trigonal La3Y2LuO9 (P3m1)
functional: LDA
remark: doubtful: it includes the strain energy of another functional's geometry
E_f: -3.52 eV atom⁻¹

rhombohedral Sc4C2Bi (R-3m), cadmium at the bismuth position (Cd_{Bi}), on 1 of 4 sublattice sites
functional: HISS
N(E) within ~0.4 eV of EF: 0.376 states/eV per atom

trigonal HfPd3Ga2 (P-3m1), neutral palladium monovacancy (V_{Pd}) (next to 7 Ga, 1 Hf and 6 Pd), 36-atom host supercell
functional: rMS-RPBEl
N(E) within ~0.4 eV of EF: 0.437 states/eV per atom

HfTi3As2P2 (P3m1), (11-20) surface, 3.6 Å film
functional: r2SCAN
N(E) within ~0.2 eV of EF: 0.552 states/eV per atom